* NaLiSc4Au2O8 (space group P-1): PBE mixing energy relative to NaSc2AuO4 and LiSc2AuO4 in the C2/m structure 4.952 meV/atom